Calculated properties

TiSnSe4 [P-42c, tetragonal], at 4.5 GPa by OFR2 → mean density of states in a window of roughly ±0.4 eV centred on E_F 0.215 states/eV per atom
Ta2W6Cr3 [C2/m, monoclinic] by r2SCAN → mean density of states in a window of roughly ±0.4 eV centred on E_F 0.533 states/eV per atom
PbCuF6 [P3, trigonal] by N12 → mean density of states in a window of roughly ±0.4 eV centred on E_F 0.349 states/eV per atom, spin polarisation near the Fermi level -20.15 %, highest spin magnetic moment among all atomic sites 0.708 μ_B
Sc9In3N2 [P-3m1] by PBEsol → mean density of states in a window of roughly ±0.4 eV centred on E_F 0.786 states/eV per atom, VRH shear modulus G 62.25 GPa, Hill-averaged Young's modulus 152.1 GPa, elastic stiffness constant C11 182.2 GPa, elastic stiffness constant C12 50.53 GPa, elastic stiffness constant C13 41.81 GPa
Al2La2SrGe4 [P1, triclinic], P1 order by PBEsol → mean density of states in a window of roughly ±0.4 eV centred on E_F 0.437 states/eV per atom, energy per atom referenced to the Cm atomic arrangement -8.720 meV per atom
Sn2Nb [Fddd, orthorhombic] by TM → mean density of states in a window of roughly ±0.4 eV centred on E_F 0.529 states/eV per atom
PdWV6 [Pmmm, orthorhombic] by SOGGA → mean density of states in a window of roughly ±0.4 eV centred on E_F 0.894 states/eV per atom
Cu6Pd2Sn3Sb [Pmm2] by vdW-DF-cx → mean density of states in a window of roughly ±0.4 eV centred on E_F 0.392 states/eV per atom
NbMoCo10 [R-3] by r²SCAN-L → mean density of states in a window of roughly ±0.4 eV centred on E_F 1.106 states/eV per atom, spin polarisation near the Fermi level -40.77 %, highest spin magnetic moment among all atomic sites 1.298 μ_B
HfMn2Ga5 [I4/mmm], spins ferromagnetic by LAK → mean density of states in a window of roughly ±0.4 eV centred on E_F 0.322 states/eV per atom, spin polarisation near the Fermi level -21.61 %, highest spin magnetic moment among all atomic sites 3.415 μ_B
MoW4Ge3 [I4/mcm, tetragonal], on the lattice of Nb4MoGe3 by vdW-DF-cx → mean density of states in a window of roughly ±0.4 eV centred on E_F 0.674 states/eV per atom
Zr5SSe5Te4 [P3m1, trigonal] by HSE06+D3(BJ) → mean density of states in a window of roughly ±0.4 eV centred on E_F 0.173 states/eV per atom